First-principles data

Formula; Space group; Case; Theory; Remark; Result
SnCd5S2Se4; C2/m; on the lattice of SnGe5S2Se4; r²SCAN; -; DOS within ~0.4 eV of EF 0.064 states/eV per atom
antiperovskite Lu3AlC; -; -; PBEsol; -; DOS within ~0.2 eV of EF 0.216 states/eV per atom
Ag5Al; Cmmm; on the lattice of Pt5Al; r²SCAN; -; DOS within ~0.2 eV of EF 0.267 states/eV per atom
Hf2GeSiO8; I-4, no. 82; -; LDA; -; theoretical band gap 4.5 eV
Sn3Ge3Cl16; P1, no. 1; ε_[100] = +4.5%, uniaxial; rVV10; doubtful; me* 2.59 m_e
Lu6Se5; C2/m, no. 12; same cell size and shape as Sc6Se5; AM05; -; theoretical band gap 0.0 eV
IrIn2; Fddd, no. 70; -3% (001) biaxial strain; PBEsol; -; "DOS within ~0.4 eV of EF 0.510 states/eV per atom; energy relative to the unstrained structure 27.22 meV per atom; average in-plane stress (tensile positive) -7.819 GPa"
Ga2BAs2Sb; P3m1, no. 156; -; r²SCAN; -; "elastic constant C44 41.15 GPa; isotropic Poisson ratio (VRH) 0.233; empirical-model Hv 7.427 GPa; polycrystalline longitudinal elastic wave velocity vl 5.090 km s⁻¹; isotropic aggregate VS 3.004 km s⁻¹; Debye temperature from elastic constants 356.8 K"
hexagonal K3Bi; P63/mmc; at 1 GPa; PBEsol; without LO-TO splitting; highest phonon wavenumber at q = 0 (without LO–TO splitting) 139 1/cm
PtNi2CuGa4; P4mm; -; PBEsol; -; bulk modulus B 158 GPa
TiTaRu2Si4; P4mm, no. 99; -; r²SCAN; -; "density 7.653 g/cm^3; mean nearest-neighbour distance 2.556 Å; a 3.780 Å; unit-cell parameter c 8.251 Å; average Si-site bond length (first coordination sphere) 2.859 Å"
CaZnPH; P63mc, no. 186; -; WC; -; reciprocal of the direction-averaged inverse hole effective mass 0.391 m_e